Relaxed structures from a DFT study of these cases:
- (cyclopentadienyl)tris(dimethylamido)hafnium adsorbed on α-cristobalite SiO2(101) with 4.9 Cl per nm²
- the reaction Cl* + HfCp(NMe2)3 → NMe2* + Hf(C5H5)Cl(NMe2)2 (HfCp(NMe2)3 = (cyclopentadienyl)tris(dimethylamido)hafnium) on α-cristobalite SiO2(101) with 4.9 Cl per nm²

They can include metastable forms and reference structures, such as a clean host or a free molecule. Learned potentials proposed many of the starting structures, and made any amorphous part.

A slab (C11Cl8H31HfN3O56Si32), relaxed in r2SCAN+rVV10 with the first 40 atoms held:
142
Lattice="12.8567 0 0 -2.0524 12.6918 0 0 0 30" pbc="T T F"
H 7.08 2.814 6
H 3.353 5.987 6
H -0.375 9.16 6
H 8.755 12.333 6
H 1.73 0.184 6.474
H 10.859 3.357 6.474
H 7.132 6.53 6.474
H 3.405 9.703 6.474
O 5.86 1.102 7.332
O 2.133 4.275 7.332
O 11.262 7.448 7.332
O 7.535 10.621 7.332
Si 6.589 2.542 7.355
Si 2.862 5.715 7.355
Si -0.866 8.888 7.355
Si 8.264 12.061 7.355
Si 2.254 0.294 7.843
O 9.266 0.518 7.774
Si 11.383 3.467 7.843
O 5.539 3.691 7.774
Si 7.656 6.64 7.843
O 1.812 6.864 7.774
Si 3.929 9.813 7.843
O 10.942 10.037 7.774
O 0 2.816 7.898
O 9.129 5.989 7.898
O 5.402 9.162 7.898
O 1.675 12.335 7.898
Si 5.232 0.017 8.345
O 2.383 1.84 8.29
Si 1.505 3.19 8.345
O 11.512 5.013 8.29
Si 10.634 6.363 8.345
O 7.785 8.186 8.29
Si 6.907 9.536 8.345
O 4.058 11.358 8.29
O 7.806 2.577 8.414
O 4.078 5.75 8.414
O 0.351 8.923 8.414
O 9.48 12.096 8.414
Si 9.103 1.719 8.842
Si 5.376 4.892 8.845
Si 1.649 8.064 8.844
Si 10.778 11.238 8.843
O 10.407 2.675 8.866
O 6.681 5.847 8.866
O 2.953 9.019 8.866
O -0.775 12.193 8.866
O 5.278 0.642 9.832
O 1.542 3.814 9.838
O 10.662 6.988 9.836
O 6.935 10.17 9.833
O 8.905 1.117 10.324
O 5.172 4.305 10.332
O 1.452 7.463 10.329
O 10.575 10.634 10.323
Si 4.766 0.392 11.339
Si 6.441 9.908 11.347
O 0.303 2.131 11.396
Si 1.047 3.562 11.352
O 9.441 5.305 11.416
Si 10.171 6.742 11.351
O 5.726 8.46 11.376
O 1.982 11.646 11.385
O 3.723 1.556 11.73
O 11.041 0.621 11.799
Si 9.566 1.278 11.789
O 7.309 3.801 11.796
Si 5.829 4.449 11.802
O 0.007 4.725 11.771
O 3.589 6.971 11.81
Si 2.114 7.627 11.794
O 9.131 7.9 11.773
O -0.142 10.137 11.79
Si -1.615 10.799 11.787
O 5.393 11.053 11.789
O 9.708 2.834 12.199
O 5.971 6 12.239
O 2.257 9.182 12.199
O -1.465 12.355 12.188
Si 12.526 0.979 12.323
Si 8.791 4.15 12.33
Si 5.075 7.336 12.329
Si 1.34 10.501 12.318
O 6.011 0.456 12.364
O 2.289 3.621 12.382
O 11.43 6.817 12.359
O 7.692 9.98 12.365
O 8.614 0.512 12.835
Si 3.568 2.738 12.828
O 4.888 3.663 12.843
Si -0.155 5.94 12.823
Si 8.973 9.116 12.828
O 10.292 10.041 12.843
Si 5.239 12.284 12.83
O 1.169 6.858 12.851
Cl 5.006 8.009 14.235
Cl 1.263 11.11 14.242
Cl 12.456 1.575 14.254
Cl 8.703 4.74 14.266
Cl 3.302 1.944 14.653
Cl -0.465 5.238 14.689
Cl 8.697 8.418 14.698
Cl 4.969 11.624 14.714
H 2.884 5.779 14.94
H 5.488 5.248 15.286
H 1.946 8.386 15.334
C 3.312 5.185 15.735
C 4.685 4.913 15.924
H 1.291 7.024 16.262
C 1.741 8.012 16.351
H 3.635 9.832 16.417
H 6.97 6.073 16.687
C 2.597 4.573 16.79
H 0.987 8.683 16.789
H 1.528 4.605 16.94
C 4.821 4.126 17.092
N 2.94 7.977 17.158
H 7.632 7.602 17.272
C 3.438 9.324 17.372
H 5.751 3.765 17.508
C 3.53 3.915 17.628
C 7.131 6.673 17.582
Hf 3.954 6.371 17.901
H 4.368 9.316 17.945
H 2.706 9.938 17.92
H 7.839 6.135 18.232
N 5.888 6.955 18.267
H 3.295 3.363 18.526
H 6.595 8.763 19.122
C 6.161 7.797 19.423
H 1.597 7.659 19.583
N 3.201 6.336 19.796
H 5.249 7.995 19.988
H 6.884 7.319 20.102
C 2.021 6.981 20.324
H 4.708 4.984 20.369
H 1.245 6.252 20.608
C 3.802 5.449 20.77
H 3.118 4.643 21.079
H 2.255 7.564 21.228
H 4.094 5.994 21.681

A slab (C11Cl8H31HfN3O56Si32), relaxed in r2SCAN+rVV10 with the first 40 atoms held:
142
Lattice="12.8567 0 0 -2.0524 12.6918 0 0 0 30" pbc="T T F"
H 7.08 2.814 6
H 3.353 5.987 6
H -0.375 9.16 6
H 8.755 12.333 6
H 1.73 0.184 6.474
H 10.859 3.357 6.474
H 7.132 6.53 6.474
H 3.405 9.703 6.474
O 5.86 1.102 7.332
O 2.133 4.275 7.332
O 11.262 7.448 7.332
O 7.535 10.621 7.332
Si 6.589 2.542 7.355
Si 2.862 5.715 7.355
Si -0.866 8.888 7.355
Si 8.264 12.061 7.355
Si 2.254 0.294 7.843
O 9.266 0.518 7.774
Si 11.383 3.467 7.843
O 5.539 3.691 7.774
Si 7.656 6.64 7.843
O 1.812 6.864 7.774
Si 3.929 9.813 7.843
O 10.942 10.037 7.774
O 0 2.816 7.898
O 9.129 5.989 7.898
O 5.402 9.162 7.898
O 1.675 12.335 7.898
Si 5.232 0.017 8.345
O 2.383 1.84 8.29
Si 1.505 3.19 8.345
O 11.512 5.013 8.29
Si 10.634 6.363 8.345
O 7.785 8.186 8.29
Si 6.907 9.536 8.345
O 4.058 11.358 8.29
O 7.806 2.577 8.414
O 4.078 5.75 8.414
O 0.351 8.923 8.414
O 9.48 12.096 8.414
Si 9.103 1.718 8.843
Si 5.376 4.893 8.844
Si 1.649 8.064 8.843
Si 10.778 11.238 8.843
O 10.407 2.674 8.866
O 6.681 5.846 8.865
O 2.952 9.02 8.866
O -0.775 12.193 8.865
O 5.275 0.637 9.836
O 1.533 3.816 9.837
O 10.665 6.99 9.836
O 6.942 10.176 9.83
O 8.901 1.115 10.323
O 5.178 4.301 10.329
O 1.45 7.456 10.323
O 10.578 10.634 10.324
Si 4.764 0.374 11.342
Si 1.034 3.555 11.349
Si 10.169 6.729 11.348
O 5.722 8.444 11.332
Si 6.436 9.893 11.336
O 0.301 2.118 11.387
O 9.444 5.287 11.386
O 1.97 11.633 11.379
O 3.718 1.533 11.747
O 11.034 0.611 11.803
Si 9.558 1.267 11.792
O 7.308 3.799 11.813
Si 5.83 4.453 11.8
O -0.006 4.708 11.786
O 3.589 6.961 11.8
Si 2.115 7.617 11.788
O 9.124 7.877 11.785
O -0.15 10.128 11.808
Si -1.623 10.79 11.793
O 5.387 11.037 11.783
O 9.702 2.821 12.204
O 5.97 6.001 12.237
O 2.256 9.173 12.189
O -1.475 12.346 12.201
Si 12.519 0.973 12.323
Si 8.798 4.148 12.323
Si 5.074 7.339 12.315
Si 1.339 10.488 12.319
O 6.003 0.431 12.376
O 2.284 3.616 12.37
O 11.42 6.797 12.367
O 7.68 9.956 12.364
O 8.604 0.497 12.834
Si 3.562 2.735 12.816
O 4.882 3.66 12.832
Si -0.156 5.933 12.831
O 1.165 6.852 12.84
Si 8.962 9.098 12.834
O 10.278 10.028 12.84
Si 5.236 12.259 12.834
Cl 12.456 1.592 14.247
Cl 8.752 4.774 14.247
Cl 5.021 8.069 14.192
Cl 1.288 11.096 14.247
Cl 3.286 2.008 14.672
Cl -0.427 5.258 14.713
Cl 8.689 8.417 14.711
Cl 4.979 11.583 14.714
H 5.692 4.474 15.037
H 3.062 4.955 15.209
H 6.571 1.937 15.419
C 5.207 5.067 15.795
C 3.819 5.309 15.893
C 6.776 2.278 16.449
H 7.234 3.265 16.391
H 1.555 4.058 16.524
H 4.892 0.421 16.552
H 7.523 1.588 16.867
C 5.84 5.711 16.881
H 0.932 2.487 17.032
C 3.59 6.102 17.042
H 6.899 5.704 17.099
N 5.578 2.3 17.258
C 1.348 3.44 17.395
H 2.628 6.442 17.395
C 5.105 0.948 17.495
C 4.84 6.354 17.654
Hf 4.469 3.881 17.925
H 5.858 0.353 18.034
H 0.555 3.931 17.982
H 4.189 0.949 18.089
N 2.539 3.227 18.188
H 5.005 6.92 18.558
H 1.846 1.404 19.021
C 2.213 2.394 19.335
H 6.772 2.7 19.756
H 1.418 2.85 19.945
N 5.105 3.956 19.86
H 3.085 2.247 19.973
H 3.516 5.255 20.325
C 6.277 3.365 20.464
H 7.003 4.128 20.787
C 4.411 4.825 20.787
H 5.045 5.658 21.131
H 6.013 2.78 21.359
H 4.081 4.277 21.682

A slab (C11Cl8H31HfN3O56Si32), relaxed in r2SCAN+rVV10 with the first 40 atoms held:
142
Lattice="12.8567 0 0 -2.0524 12.6918 0 0 0 30" pbc="T T F"
H 7.08 2.814 6
H 3.353 5.987 6
H -0.375 9.16 6
H 8.755 12.333 6
H 1.73 0.184 6.474
H 10.859 3.357 6.474
H 7.132 6.53 6.474
H 3.405 9.703 6.474
O 5.86 1.102 7.332
O 2.133 4.275 7.332
O 11.262 7.448 7.332
O 7.535 10.621 7.332
Si 6.589 2.542 7.355
Si 2.862 5.715 7.355
Si -0.866 8.888 7.355
Si 8.264 12.061 7.355
Si 2.254 0.294 7.843
O 9.266 0.518 7.774
Si 11.383 3.467 7.843
O 5.539 3.691 7.774
Si 7.656 6.64 7.843
O 1.812 6.864 7.774
Si 3.929 9.813 7.843
O 10.942 10.037 7.774
O 0 2.816 7.898
O 9.129 5.989 7.898
O 5.402 9.162 7.898
O 1.675 12.335 7.898
Si 5.232 0.017 8.345
O 2.383 1.84 8.29
Si 1.505 3.19 8.345
O 11.512 5.013 8.29
Si 10.634 6.363 8.345
O 7.785 8.186 8.29
Si 6.907 9.536 8.345
O 4.058 11.358 8.29
O 7.806 2.577 8.414
O 4.078 5.75 8.414
O 0.351 8.923 8.414
O 9.48 12.096 8.414
Si 9.104 1.719 8.845
Si 5.376 4.892 8.841
Si 1.649 8.065 8.843
Si 10.778 11.237 8.842
O 10.407 2.675 8.865
O 6.679 5.847 8.866
O 2.953 9.02 8.865
O -0.775 12.193 8.865
O 5.256 0.645 9.835
O 1.542 3.826 9.832
O 10.656 6.993 9.836
O 6.952 10.16 9.833
O 8.916 1.124 10.332
O 5.175 4.284 10.32
O 1.452 7.465 10.327
O 10.58 10.629 10.322
Si 1.037 3.575 11.343
Si 6.441 9.926 11.344
Si 4.761 0.405 11.351
O 0.297 2.141 11.374
O 9.431 5.315 11.409
Si 10.165 6.752 11.354
O 5.7 8.495 11.406
O 1.976 11.66 11.415
O 5.405 11.1 11.727
O 11.042 0.63 11.83
Si 9.568 1.288 11.804
O 3.723 1.566 11.773
O 7.312 3.792 11.797
Si 5.84 4.457 11.782
O -0.001 4.734 11.769
O 3.589 6.97 11.802
Si 2.115 7.629 11.792
O 9.131 7.912 11.789
O -0.141 10.137 11.803
Si -1.612 10.804 11.785
O 9.712 2.845 12.21
O 5.997 6.017 12.166
O 2.263 9.187 12.194
O -1.455 12.364 12.164
Si 12.54 0.989 12.316
Si 8.791 4.161 12.33
Si 5.075 7.328 12.322
Si 1.342 10.5 12.331
O 6.016 0.482 12.362
O 2.281 3.638 12.372
O 11.422 6.819 12.365
O 7.685 9.996 12.371
O 8.607 0.526 12.848
Si 3.568 2.78 12.832
O 4.884 3.711 12.84
Si -0.158 5.948 12.828
O 1.163 6.87 12.846
Si 8.969 9.135 12.837
O 10.286 10.063 12.845
Si 5.237 12.289 12.811
Cl 12.538 1.591 14.243
Cl 8.696 4.774 14.257
Cl 5.018 7.894 14.262
Cl 1.262 11.085 14.268
Cl 4.942 11.532 14.648
Cl 3.317 2.092 14.708
Cl -0.445 5.25 14.697
Cl 8.692 8.462 14.718
H 9.466 1.793 15.172
H 7.963 12.123 15.184
H 6.563 2.211 16.157
C 9.539 1.779 16.271
C 7.995 12.154 16.286
H 10.58 2.039 16.521
H 4.899 0.174 16.594
H 3.966 9.454 16.595
H 7.707 11.163 16.644
H 9.043 12.326 16.575
H 8.901 2.572 16.659
N 9.173 0.492 16.814
C 6.29 1.817 17.125
H 6.329 9.084 17.23
H 3.078 10.801 17.309
C 5.413 0.737 17.357
C 3.853 10.063 17.505
N 5.101 10.686 17.89
C 6.089 9.649 18.145
Hf 5.671 12.649 18.153
H 3.486 9.386 18.292
C 6.771 2.267 18.377
H 7.471 3.074 18.54
H 7.016 10.075 18.535
C 5.342 0.52 18.756
H 5.719 8.923 18.885
H 10.625 0.728 19.14
H 2.713 12.445 19.251
C 6.179 1.468 19.387
N 6.851 12.436 19.804
C 10.217 0.292 20.053
H 6.35 1.561 20.449
H 8.861 12.207 20.404
H 10.199 1.075 20.827
H 5.312 11.399 20.794
C 6.3 11.825 20.996
H 6.94 11.007 21.361
H 6.194 12.545 21.823

A slab (C11Cl8H31HfN3O56Si32), relaxed in r2SCAN+rVV10 with the first 40 atoms held:
142
Lattice="12.8567 0 0 -2.0524 12.6918 0 0 0 30" pbc="T T F"
H 7.08 2.814 6
H 3.353 5.987 6
H -0.375 9.16 6
H 8.755 12.333 6
H 1.73 0.184 6.474
H 10.859 3.357 6.474
H 7.132 6.53 6.474
H 3.405 9.703 6.474
O 5.86 1.102 7.332
O 2.133 4.275 7.332
O 11.262 7.448 7.332
O 7.535 10.621 7.332
Si 6.589 2.542 7.355
Si 2.862 5.715 7.355
Si -0.866 8.888 7.355
Si 8.264 12.061 7.355
Si 2.254 0.294 7.843
O 9.266 0.518 7.774
Si 11.383 3.467 7.843
O 5.539 3.691 7.774
Si 7.656 6.64 7.843
O 1.812 6.864 7.774
Si 3.929 9.813 7.843
O 10.942 10.037 7.774
O 0 2.816 7.898
O 9.129 5.989 7.898
O 5.402 9.162 7.898
O 1.675 12.335 7.898
Si 5.232 0.017 8.345
O 2.383 1.84 8.29
Si 1.505 3.19 8.345
O 11.512 5.013 8.29
Si 10.634 6.363 8.345
O 7.785 8.186 8.29
Si 6.907 9.536 8.345
O 4.058 11.358 8.29
O 7.806 2.577 8.414
O 4.078 5.75 8.414
O 0.351 8.923 8.414
O 9.48 12.096 8.414
Si 9.103 1.719 8.843
Si 5.377 4.892 8.846
Si 1.648 8.065 8.841
Si 10.778 11.238 8.843
O 10.408 2.673 8.866
O 6.68 5.848 8.865
O 2.953 9.019 8.866
O -0.775 12.193 8.866
O 5.264 0.641 9.838
O 1.539 3.81 9.838
O 10.667 6.988 9.837
O 6.95 10.174 9.828
O 8.899 1.118 10.324
O 5.19 4.298 10.335
O 1.434 7.459 10.318
O 10.579 10.634 10.325
O 5.712 8.461 11.346
Si 6.438 9.903 11.332
Si 4.764 0.388 11.351
O 0.305 2.126 11.408
Si 1.04 3.561 11.351
O 9.446 5.287 11.388
Si 10.171 6.728 11.351
O 1.966 11.649 11.39
O 11.037 0.613 11.79
Si 9.562 1.271 11.789
O 3.731 1.55 11.779
O 7.316 3.806 11.835
Si 5.842 4.46 11.807
O 0.001 4.723 11.766
O 3.58 6.96 11.764
Si 2.107 7.622 11.777
O 9.127 7.882 11.781
O -0.149 10.131 11.808
Si -1.622 10.793 11.793
O 5.388 11.053 11.752
O 9.707 2.822 12.208
O 5.975 6.017 12.219
O 2.259 9.179 12.176
O -1.473 12.349 12.2
Si 12.517 0.972 12.327
Si 8.81 4.154 12.344
Si 5.057 7.337 12.295
Si 1.34 10.493 12.319
O 6.01 0.439 12.377
O 2.288 3.63 12.372
O 11.419 6.796 12.376
O 7.679 9.964 12.362
O 8.613 0.492 12.831
Si 3.569 2.765 12.835
O 4.884 3.692 12.85
Si -0.151 5.934 12.827
O 1.164 6.865 12.838
Si 8.962 9.103 12.828
O 10.278 10.032 12.84
Si 5.243 12.259 12.82
Cl 4.943 8.02 14.194
Cl 12.425 1.565 14.259
Cl 8.79 4.776 14.263
Cl 1.288 11.088 14.251
Cl 3.289 2.069 14.707
Cl -0.394 5.223 14.698
Cl 8.675 8.422 14.703
Cl 4.992 11.533 14.681
H 5.956 5.478 15.111
H 8.562 1.725 15.273
H 5.953 3.812 15.703
C 5.72 4.841 15.975
H 6.244 1.335 16.069
H 4.633 4.916 16.143
C 8.86 1.848 16.325
H 9.705 2.536 16.351
H 10.495 6.223 16.551
H 9.2 0.86 16.676
H 6.405 7.314 16.735
H 8.858 6.683 17.033
C 6.632 1.453 17.092
N 7.765 2.353 17.125
N 6.472 5.244 17.145
C 9.785 6.232 17.389
H 6.891 0.446 17.456
C 6.151 6.6 17.533
H 11.505 4.208 17.585
H 5.81 1.832 17.705
H 5.079 6.727 17.753
N 9.535 4.899 17.892
Hf 7.715 4.055 18.237
H 10.21 6.889 18.165
C 10.75 4.284 18.382
H 6.713 6.9 18.423
H 10.56 3.268 18.739
H 11.204 4.854 19.209
H 5.141 2.903 19.787
C 6.094 3.318 20.079
H 7.416 1.531 20.194
H 5.644 5.493 20.224
C 7.289 2.598 20.301
C 6.359 4.69 20.314
C 8.293 3.523 20.668
C 7.716 4.816 20.681
H 9.319 3.287 20.906
H 8.231 5.736 20.916

A slab (C11Cl8H31HfN3O56Si32), relaxed in r2SCAN+rVV10 with the first 40 atoms held:
142
Lattice="12.8567 0 0 -2.0524 12.6918 0 0 0 30" pbc="T T F"
H 7.08 2.814 6
H 3.353 5.987 6
H -0.375 9.16 6
H 8.755 12.333 6
H 1.73 0.184 6.474
H 10.859 3.357 6.474
H 7.132 6.53 6.474
H 3.405 9.703 6.474
O 5.86 1.102 7.332
O 2.133 4.275 7.332
O 11.262 7.448 7.332
O 7.535 10.621 7.332
Si 6.589 2.542 7.355
Si 2.862 5.715 7.355
Si -0.866 8.888 7.355
Si 8.264 12.061 7.355
Si 2.254 0.294 7.843
O 9.266 0.518 7.774
Si 11.383 3.467 7.843
O 5.539 3.691 7.774
Si 7.656 6.64 7.843
O 1.812 6.864 7.774
Si 3.929 9.813 7.843
O 10.942 10.037 7.774
O 0 2.816 7.898
O 9.129 5.989 7.898
O 5.402 9.162 7.898
O 1.675 12.335 7.898
Si 5.232 0.017 8.345
O 2.383 1.84 8.29
Si 1.505 3.19 8.345
O 11.512 5.013 8.29
Si 10.634 6.363 8.345
O 7.785 8.186 8.29
Si 6.907 9.536 8.345
O 4.058 11.358 8.29
O 7.806 2.577 8.414
O 4.078 5.75 8.414
O 0.351 8.923 8.414
O 9.48 12.096 8.414
Si 9.104 1.719 8.845
Si 5.376 4.892 8.842
Si 1.649 8.065 8.843
Si 10.778 11.237 8.843
O 10.407 2.675 8.865
O 6.68 5.847 8.866
O 2.953 9.02 8.865
O -0.775 12.192 8.865
O 5.256 0.645 9.835
O 1.54 3.841 9.825
O 10.659 6.985 9.837
O 6.952 10.153 9.837
O 8.916 1.12 10.331
O 5.176 4.288 10.323
O 1.45 7.466 10.326
O 10.578 10.633 10.324
O 0.293 2.143 11.337
Si 1.028 3.581 11.332
Si 6.441 9.931 11.349
Si 4.759 0.406 11.351
O 9.413 5.332 11.435
Si 10.162 6.758 11.355
O 5.695 8.503 11.427
O 1.975 11.661 11.411
O 5.412 11.114 11.722
O 11.042 0.633 11.834
Si 9.568 1.294 11.802
O 3.72 1.566 11.774
O 7.306 3.794 11.807
Si 5.835 4.46 11.789
O -0.014 4.734 11.769
O 3.585 6.973 11.805
Si 2.11 7.63 11.793
O 9.137 7.936 11.763
O -0.146 10.143 11.805
Si -1.616 10.813 11.787
O 9.716 2.854 12.191
O 5.992 6.02 12.176
O 2.256 9.188 12.196
O -1.455 12.374 12.162
Si 12.543 1.003 12.3
Si 8.786 4.16 12.341
Si 5.069 7.331 12.333
Si 1.338 10.503 12.33
O 6.011 0.482 12.367
O 2.272 3.641 12.358
O 11.418 6.825 12.368
O 7.682 10.003 12.381
Si 3.556 2.784 12.827
O 4.872 3.715 12.842
Si -0.164 5.949 12.828
O 1.159 6.868 12.844
Si 8.971 9.141 12.83
Si 5.24 12.3 12.81
O 8.604 0.545 12.853
O 10.282 10.077 12.852
Cl 12.567 1.652 14.21
Cl 8.699 4.719 14.283
Cl 4.998 7.885 14.278
Cl 1.261 11.098 14.263
Cl 4.951 11.528 14.645
Cl 3.277 2.105 14.702
Cl -0.451 5.259 14.7
Cl 8.703 8.411 14.692
H 8.191 12.313 14.953
H 6.25 1.594 15.424
H 10.062 1.962 15.824
C 8.333 12.002 16.002
H 7.988 10.975 16.088
H 9.418 12.014 16.191
H 7.694 2.082 16.32
C 6.636 1.834 16.428
H 4.626 0.052 16.508
H 6.31 9.695 16.592
C 10.217 1.529 16.825
H 6.108 2.739 16.764
N 9.679 0.181 16.915
H 11.303 1.536 17.012
N 6.44 0.733 17.354
H 3.839 10.275 17.434
C 5.035 0.416 17.464
H 9.746 2.188 17.556
C 6.042 10.019 17.587
H 4.449 1.305 17.743
C 4.737 10.317 18.032
H 2.805 12.345 18.221
Hf 6.034 12.532 18.167
H 8.005 10.086 18.64
C 6.933 10.217 18.669
C 4.816 10.704 19.391
N 8.496 1.187 19.642
H 6.731 2.308 19.625
C 6.175 10.637 19.787
H 10.379 0.295 19.93
H 3.991 11.007 20.019
C 7.655 2.222 20.199
H 8.161 3.2 20.183
H 10.311 2.01 20.349
C 9.741 1.068 20.37
H 6.562 10.877 20.766
H 7.39 2.018 21.248
H 9.581 0.81 21.429

A slab (C11Cl8H31HfN3O56Si32), relaxed in r2SCAN+rVV10 with the first 40 atoms held:
142
Lattice="12.8567 0 0 -2.0524 12.6918 0 0 0 30" pbc="T T F"
H 7.08 2.814 6
H 3.353 5.987 6
H -0.375 9.16 6
H 8.755 12.333 6
H 1.73 0.184 6.474
H 10.859 3.357 6.474
H 7.132 6.53 6.474
H 3.405 9.703 6.474
O 5.86 1.102 7.332
O 2.133 4.275 7.332
O 11.262 7.448 7.332
O 7.535 10.621 7.332
Si 6.589 2.542 7.355
Si 2.862 5.715 7.355
Si -0.866 8.888 7.355
Si 8.264 12.061 7.355
Si 2.254 0.294 7.843
O 9.266 0.518 7.774
Si 11.383 3.467 7.843
O 5.539 3.691 7.774
Si 7.656 6.64 7.843
O 1.812 6.864 7.774
Si 3.929 9.813 7.843
O 10.942 10.037 7.774
O 0 2.816 7.898
O 9.129 5.989 7.898
O 5.402 9.162 7.898
O 1.675 12.335 7.898
Si 5.232 0.017 8.345
O 2.383 1.84 8.29
Si 1.505 3.19 8.345
O 11.512 5.013 8.29
Si 10.634 6.363 8.345
O 7.785 8.186 8.29
Si 6.907 9.536 8.345
O 4.058 11.358 8.29
O 7.806 2.577 8.414
O 4.078 5.75 8.414
O 0.351 8.923 8.414
O 9.48 12.096 8.414
Si 9.104 1.719 8.842
Si 5.376 4.892 8.844
Si 1.649 8.064 8.845
Si 10.778 11.238 8.843
O 10.407 2.674 8.866
O 6.68 5.847 8.865
O 2.952 9.021 8.865
O -0.775 12.193 8.865
O 5.263 0.636 9.837
O 1.54 3.818 9.835
O 10.659 7.003 9.829
O 6.94 10.169 9.833
O 8.906 1.115 10.322
O 5.178 4.292 10.327
O 1.459 7.46 10.327
O 10.583 10.636 10.325
Si 1.037 3.58 11.349
Si 10.16 6.755 11.342
Si 6.434 9.925 11.345
Si 4.768 0.407 11.354
O 0.309 2.141 11.404
O 9.424 5.319 11.384
O 5.685 8.495 11.381
O 1.976 11.667 11.437
O 11.047 0.627 11.796
Si 9.575 1.29 11.783
O 3.737 1.581 11.754
O 7.311 3.799 11.806
Si 5.841 4.467 11.791
O -0.003 4.741 11.759
O 3.582 6.964 11.834
Si 2.107 7.623 11.8
O 9.12 7.911 11.771
O -0.142 10.143 11.813
Si -1.616 10.804 11.792
O 5.403 11.092 11.769
O 9.723 2.85 12.171
O 5.996 6.027 12.179
O 2.26 9.183 12.194
O -1.461 12.361 12.188
Si 12.53 0.986 12.326
Si 8.801 4.162 12.314
Si 5.075 7.341 12.324
Si 1.342 10.496 12.341
O 6.023 0.487 12.366
O 2.285 3.649 12.373
O 11.413 6.826 12.353
O 7.678 9.983 12.373
O 8.623 0.54 12.842
Si 3.571 2.785 12.821
Si -0.176 5.945 12.829
O 1.144 6.871 12.848
Si 8.964 9.122 12.832
O 10.28 10.053 12.843
Si 5.251 12.31 12.824
O 4.881 3.724 12.852
Cl 8.75 4.759 14.243
Cl 12.459 1.575 14.258
Cl 5.053 7.949 14.252
Cl 1.276 11.054 14.287
Cl 3.308 2.046 14.68
Cl -0.509 5.23 14.675
Cl 8.696 8.43 14.706
Cl 4.976 11.622 14.698
H 3.296 5.634 14.982
H 2.189 8.009 15.541
C 2.659 5.85 15.827
H 4.902 4.433 15.891
C 2.069 7.101 16.115
H 6.614 4.779 16.153
H 5.992 9.469 16.588
C 5.677 4.496 16.653
H 3.619 10.229 16.717
C 2.263 4.933 16.832
H 2.561 3.898 16.896
H 5.828 3.485 17.064
C 1.317 6.962 17.303
H 6.47 8.029 17.498
C 5.839 8.919 17.529
N 5.331 5.443 17.689
C 1.434 5.62 17.744
N 4.449 8.555 17.72
C 3.598 9.725 17.695
H 0.749 7.739 17.795
H 2.559 9.463 17.909
Hf 3.726 6.67 17.996
H 7.346 5.787 18.246
H 6.198 9.568 18.342
H 3.909 10.464 18.448
H 0.979 5.206 18.631
C 6.387 5.479 18.69
H 6.544 4.488 19.143
H 6.146 6.181 19.491
H 3.132 4.581 20.022
N 3.542 6.645 20.032
H 3.956 8.658 20.431
C 3.189 5.422 20.72
C 3.667 7.748 20.958
H 2.218 5.498 21.234
H 3.939 5.16 21.482
H 2.725 7.946 21.494
H 4.431 7.543 21.725

A slab (C2Cl7H14NO56Si32), relaxed in r2SCAN+rVV10 with the first 40 atoms held:
112
Lattice="12.8567 0 0 -2.0524 12.6918 0 0 0 30" pbc="T T F"
H 7.08 2.814 6
H 3.353 5.987 6
H -0.375 9.16 6
H 8.755 12.333 6
H 1.73 0.184 6.474
H 10.859 3.357 6.474
H 7.132 6.53 6.474
H 3.405 9.703 6.474
O 5.86 1.102 7.332
O 2.133 4.275 7.332
O 11.262 7.448 7.332
O 7.535 10.621 7.332
Si 6.589 2.542 7.355
Si 2.862 5.715 7.355
Si -0.866 8.888 7.355
Si 8.264 12.061 7.355
Si 2.254 0.294 7.843
O 9.266 0.518 7.774
Si 11.383 3.467 7.843
O 5.539 3.691 7.774
Si 7.656 6.64 7.843
O 1.812 6.864 7.774
Si 3.929 9.813 7.843
O 10.942 10.037 7.774
O 0 2.816 7.898
O 9.129 5.989 7.898
O 5.402 9.162 7.898
O 1.675 12.335 7.898
Si 5.232 0.017 8.345
O 2.383 1.84 8.29
Si 1.505 3.19 8.345
O 11.512 5.013 8.29
Si 10.634 6.363 8.345
O 7.785 8.186 8.29
Si 6.907 9.536 8.345
O 4.058 11.358 8.29
O 7.806 2.577 8.414
O 4.078 5.75 8.414
O 0.351 8.923 8.414
O 9.48 12.096 8.414
Si 9.103 1.718 8.843
Si 5.376 4.891 8.843
Si 1.649 8.065 8.842
Si 10.778 11.238 8.842
O 10.407 2.675 8.865
O 6.679 5.848 8.866
O 2.952 9.02 8.866
O -0.775 12.194 8.866
O 5.268 0.649 9.834
O 1.533 3.824 9.83
O 10.682 6.991 9.834
O 6.921 10.169 9.837
O 8.907 1.106 10.318
O 5.184 4.282 10.325
O 1.452 7.457 10.322
O 10.587 10.63 10.323
Si 10.207 6.712 11.349
Si 4.814 0.385 11.36
O 0.372 2.104 11.413
Si 1.07 3.555 11.35
O 9.494 5.267 11.384
O 5.769 8.455 11.418
Si 6.472 9.91 11.367
O 2.046 11.63 11.406
O 11.08 0.607 11.737
O -0.094 10.134 11.75
Si 9.593 1.245 11.774
O 3.749 1.516 11.809
O 7.35 3.781 11.765
Si 5.872 4.43 11.781
O 0.015 4.688 11.803
O 3.62 6.954 11.752
Si 2.142 7.605 11.776
O 9.153 7.847 11.793
Si -1.576 10.776 11.776
O 5.442 11.027 11.882
O 9.745 2.803 12.183
O 6.011 5.983 12.197
O 2.289 9.156 12.197
O -1.443 12.327 12.204
Si 12.548 0.953 12.309
O 2.348 3.653 12.331
Si 8.835 4.121 12.301
Si 5.095 7.302 12.311
O 7.767 9.97 12.336
Si 1.382 10.479 12.308
O 6.07 0.472 12.361
O 11.463 6.793 12.361
O 8.678 0.474 12.836
Si 3.599 2.764 12.824
O 4.941 3.654 12.844
Si -0.122 5.923 12.838
O 1.21 6.829 12.836
Si 9.023 9.086 12.819
O 10.361 9.982 12.834
Si 5.262 12.277 12.914
Cl 12.417 1.542 14.242
Cl 8.749 4.733 14.23
Cl 4.968 7.873 14.25
Cl 1.26 11.069 14.242
H 6.568 10.431 14.511
N 4.966 11.8 14.502
Cl 3.241 2.138 14.712
Cl -0.403 5.261 14.722
Cl 8.723 8.424 14.705
H 5.477 0.494 14.868
C 6.005 11.057 15.201
C 4.172 12.612 15.412
H 6.712 11.727 15.71
H 5.555 10.4 15.95
H 6.851 0.617 15.985
H 3.647 11.966 16.123
